DFT results

- La4RuSe3 (P2/c): r²SCAN+rVV10 resistivity times mean free path along worst axis 69.4 ×10⁻¹⁶ Ω m²
- Ba2AgSb (Fm-3m): r²SCAN+rVV10 shifted to the HSE06 gap direct absorption at 589 nm 26 per μm, efficiency of an ideal solar cell 0.5 μm thick by direct absorption 10.4 %
- MnP$_{4}$O$_{12}$ (#60): r²SCAN+U formation energy -2.22 eV per atom
- NbP$_{4}$O$_{12}$ (#15): r²SCAN electron mass (at 9° from a) 36 m_e
- pyrite-type GeN2 (Pa-3): r²SCAN mean Bader charge (Ge) 2.14 e, mean Bader charge (N) -1.07 e
- Sc$_{5}$TeSe$_{4}$ (#71): r²SCAN reflectance (450 nm) 10 %, reflectance (550 nm) 34 %, reflectance (633 nm) 57 %, reflectance (650 nm) 60 %
- Ba$_{6}$Ge$_{5}$N$_{2}$ (#59): r²SCAN volume 29.5 Å³ per atom
- MgNiPd$_{4}$Ga$_{2}$ (#123): r²SCAN mean Bader basin volume (Mg) 5.1 Å³, mean Bader basin volume (Ni) 11.4 Å³, mean Bader basin volume (Pd) 17.6 Å³, mean Bader basin volume (Ga) 12.8 Å³
- OsBr$_{6}$Cl$_{2}$ (#14): r²SCAN+rVV10 largest spin moment within a sphere 1.05 μB, best other order less best altermagnet -11 meV per magnetic atom
- LaCoRu (#74), 99Ru Mössbauer spectroscopy: r²SCAN isomer shift against Ru metal (Ru) 0.02 mm/s, quadrupole coupling (Ru) -0.73 mm/s, field gradient Vzz (Ru) -9.38 ×10²¹ V/m², field gradient's asymmetry (Ru) 0.81
- NbRuTe$_{4}$ (#31): r²SCAN+rVV10 mean Bader charge (Ru) -0.19 e, mean Bader charge (Nb) 1.28 e, mean Bader charge (Te) -0.27 e
- Ca$_{2}$Ga$_{2}$O$_{5}$ (#46): r²SCAN electron mass (along a) 0.32 m_e, electron mass (along c) 0.34 m_e, electron mass (along b) 0.36 m_e